Task: estimate the N12 result for Zr incorporated on the Ti sublattice (ZrTi) in tetragonal Pd2Ti [I4/mmm] (1 of 9 replaced).
Answer: substitution energy -0.3 eV

Q: What does BEEF-vdW give for FrSnAs [P63mc]?
A: The mh* (harmonic average over directions) is 0.232 m₀.

Task: estimate the DFT-r2SCAN result for Sn incorporated on the Al sublattice (SnAl) in monoclinic AlBaLaS4 [P2_1/m] (1 of 4 replaced).
Answer: a-axis length 6.824 Å, b-axis length 6.774 Å, unit cell dimension c 8.575 Å, mean dopant–neighbour distance over the 4 closest atoms 2.487 Å and relative change in volume per atom 2.550 %

Q: What does DFT-HSE06 give for orthorhombic CGeSi2 (110) [Fmm2] (film 6.5 angstroms in thickness)?
A: The calculated min. direct gap is 0.684 eV.

Task: estimate the DFT-PBEsol result for Al substituting for Ga in AgCd2GaS2Se2 [Pm] (1 in 4).
Answer: substitution energy -0.7 eV

Q: What does WC give for Sn incorporated on the Ti sublattice (SnTi) in tetragonal Au2Ti [I4/mmm] (x_Sn = 20%)?
A: The density of states within about 0.4 eV of the Fermi energy is 0.764 states/eV per atom, the net magnetic moment of the simulation cell (spin only) is 0.000 μB and the maximum local spin moment is 0.000 μB.

Q: What does PET-OMAD-S (machine-learned potential) give for InAl4As3Sb2 [Imm2]?
A: The formation energy per atom is -0.2 eV per atom.

Task: estimate the mTASK result for a sheet of Al3B5N5P3 [Cm] (2 layers).
Answer: CBM effective mass 0.54 m₀

Task: estimate the DFT-HSE06 result for tetragonal ordered MgS0.8Se0.2 (100) [I4/mmm] (film 5.6 angstroms in thickness).
Answer: ⟨dNN⟩ 2.551 Å, film thickness measured between the outermost atomic centers 3.935 Å and min. internuclear distance 2.488 Å

Task: estimate the TASK result for a sheet of CdSn2O2Br2.
Answer: electron affinity χ 2.4 eV

Q: What does r2SCAN+SOC give for Sb substituting for Mo in A15 Mo3Ge [Pm-3n] (1 in 24)?
A: The density of states within about 0.4 eV of the Fermi energy is 0.521 states/eV per atom.

Q: What does HISS give for Nb substituting for Ta in TaPtSe3Te [Cm] (25% Nb)?
A: The density of states within about 0.4 eV of the Fermi energy is 0.388 states/eV per atom.

Task: estimate the DFT (LDA) result for the (100) surface of Zn2SiO4 [I-42m] (4.7 Å film).
Answer: ionisation energy 7.9 eV

Q: What does vdW-DF2 give for hexagonal BPTa2 (11-20) [P6_3/mmc] (film 6.6 angstroms in thickness)?
A: The calculated energy gap is 0.0 eV.

Task: estimate the r2SCAN+rVV10 result for Zr incorporated on the Ti sublattice (ZrTi) in tetragonal SnTaTi2 [P4_2/mmc] (1 of 16 replaced) (remark: doubtful: it includes the strain energy of another functional's geometry).
Answer: substitution energy 0.1 eV

Q: What does DFT-PBEsol give for a neutral C interstitial defect (C_i) in monoclinic GaMg6Zn [C2/m] (32-atom simulation cell)?
A: The density of states within about 0.4 eV of the Fermi energy is 0.381 states/eV per atom.